Simulation summary

LAK on r²SCAN geometries gives a Zn atom (bonded to 4 O; 3.64 Å from the defect) at an O vacancy holding one H (charge -1; as H on metal; the missing O was bonded to 2 In and 2 Zn; nearest metals Zn at 1.7 Å, In at 1.8 Å, Zn at 2.0 Å, In at 2.4 Å and In at 3.5 Å) in amorphous 2:1:3 indium-gallium-zinc oxide (remark: such values missed their lab check; a learned potential made the glass; it may ionize in a larger cell; metals trap two of the electrons, and in HSE06 such forms are almost never as stable as charge +1) a ⁶⁷Zn quadrupolar coupling constant C_Q of 15.2 MHz.

PBEsol on HSE06 geometries predicts that a pair made of a substitutional Ge dopant and a native C interstitial (Ge_C–C_i) in cubic C in Fd-3m (charge +1, spin 1/2, about C1 symmetry, nucleus: C with 4 C at 1.50 to 1.56 Å, 2.28 Å from the atom with the most spin) has a ¹³C isotropic hyperfine parameter a_iso of 21.9 MHz, a b(¹³C) (where A∥ = a + 2b) of 4.39 MHz and a net spin within the atom's Voronoi cell of 0.034 electrons.

HSE06 hybrid DFT predicts that H interstitial in 3:1:2 (In:Al:Zn) amorphous In-Al-Zn oxide (154-atom sample no. 1) (remark: a learned potential made the glass; not checked against measurements; the RPA puts such levels lower in energy) has an Ec − E(+1/-1) between the ground-state sites of the two charge states (q = -1: hydride only) of -0.88 eV and a defect level +1/-1 below EC (positive = below the CBM), with each charge state at its minimum-energy site of -0.53 eV.

HSE06 hybrid DFT gives near-interfacial arsenic vacancy in the HfO2/GaAs(110) system (5.0 Å into the GaAs from interface 1, the upper (110) face of GaAs against HfO2, at a site bonded to 4 Ga) (remark: one site in one model; the defect moves or rebonds away from this site) a total spin magnetic moment (q = -3) of 0.00 μB and a smallest Ga-Ga interatomic distance across the vacant site (charge state -3) of 2.41 Å.

rev-vdW-DF2 predicts that HCOOH(ads) → HCOO(ads) + H(ads) on Ru(10-15) at a PhEt precoverage of 1.8 nm⁻² (1.69 nm² cell, PhEt: ethylbenzene) (remark: this method missed its lab check on clean surfaces' barriers; an adsorbed state may be short-lived) has an intrinsic activation energy of the surface step, from the adsorbed reactant of 0.48 eV.

ωB97X-D3(BJ) predicts that gaseous CoCp(NMe3) (name: (cyclopentadienyl)(trimethylamine)cobalt) has a ZPE of 5.637 eV.

optB88-vdW//rev-vdW-DF2 predicts that Hf(NH)F2 on the mixed hafnium/nitrogen-terminated HfN (100) surface (remark: the same calculation in rev-vdW-DF2 missed its lab check) has a formation energy referenced to solid Hf and gas-phase HF, NH3 and H2 of -6.16 eV.

r2SCAN meta-GGA predicts that Pd at the coincidence interface of Cu(111) with N-terminated wurtzite AlN(000-1) (one solute atom per 0.72 nm², matched at 13:9 surface cells, rotated by 13.9°, AlN strained by -2.2% and -2.2%) (remark: this method missed its lab check; an idealized interface, with no sites tried inside the AlN; the cell's two interfaces act on each other across the thin layer; the fracture surfaces are metastable; the conductor would break within itself first) has a solute-induced change in the work of separation per solute atom in the Rice-Wang model, solute on the Cu side after fracture (negative = embrittling) of -0.30 eV and a change in work of separation per unit area (solute on the Cu fracture surface) of -0.07 J m⁻².

transition-state theory on ωB97M-V//r²SCAN+rVV10 predicts that the ligand transfer F* + SiCl3(CH3) → Cl* + SiFCl2(CH3), which hands Cl to a top In atom (originally bonded to 3 O and 3 F) on fluorinated bixbyite In2O3(111), with 3.4 F per nm² (1.78 nm² cell) (remark: r2SCAN+rVV10 missed its lab check on barriers) has a base-10 logarithm of the forward rate per unoccupied site in s⁻¹, from the gas at 1 Torr, 150 °C of -3.6, a base-10 logarithm of the forward rate per unoccupied site in s⁻¹, from the gas at 1 Torr, 250 °C of -2.9 and a base-10 logarithm of the forward rate per unoccupied site in s⁻¹, from the gas at 1 Torr, 350 °C of -2.3.

rev-vdW-DF2//r²SCAN+rVV10 predicts that the reaction Ga(C2H5)3(g) → Ga(C2H5)2* + C2H5* (dissociative adsorption; Ga(C2H5)2 goes to the P atom and C2H5 to the In atom) at two bonded surface atoms (bare In and bare P) on pristine (110) facet of InP (1.47 nm² cell) (remark: not checked against measurements) has a reactant adsorption energy (negative if bound) of -1.34 eV and a reaction energy relative to the separated reactants of -1.34 eV.

DD-PBE0 on HSE06 geometries gives a pair made of a substitutional O impurity at the N site and a substitutional O impurity at the N site (O_N–O_N) in Al1 N1 (charge +1, spin 1/2, about Cs symmetry) (remark: this charge is never the stable one) a total spin population on the Al atoms of 0.58 electrons, a total spin population on the N atoms of 0.23 electrons and a total spin population on the O atoms of 0.19 electrons.

r²SCAN+rVV10 predicts that a free-standing (110) film of 6 cation layers cut from rutile (P42/mnm) TiO2 (2×1 cell, bare, doped with 2 Dy for Ti and 1 O vacancy per 38 Å² cell, dopants in the middle layers) (remark: not checked against measurements; the k-mesh can miss a band edge; 4f levels left out) has a depth of the valence band maximum below the higher of the two surface vacuum levels of 7.81 eV, an ionization potential (IP) at the face with the lower vacuum level of 7.13 eV, an E_vac − E_CBM at the surface with the higher vacuum level of 5.86 eV, a depth of the conduction band minimum below the lower of the two surface vacuum levels of 5.19 eV and a theoretical energy band gap (counting any surface states) of 1.94 eV.